Calculations on Zn3Mg3S4Se2 (P3m1, #156) with HSE yield a calculated smallest direct gap of 3.077 eV and a hole mass (harmonic mean over directions) of 0.484 m_e.